Computed values

thortveitite-type In2Si2O7 | Boltzmann equation in the hybrid HSE06 | coherence (tunnelling) conductivity normalised to total κL at room temperature (HSE06 + BTE): 2.91 % | ratio of maximum to minimum directional lattice thermal conductivity at room temperature from the Boltzmann transport equation with HSE06: 1.34 | lowest principal lattice thermal conductivity (LTC) at room temperature from an HSE06 phonon BTE calculation: 7.97 W/mK | phonon ⟨Γ/ω⟩ at room temperature (HSE06, BTE): 1.64 % | HSE06-BTE ⟨κl⟩ at room temperature: 9.06 W/mK | average lattice thermal conductivity at room temperature for a grain size of 20 nm (HSE06): 3.38 W/mK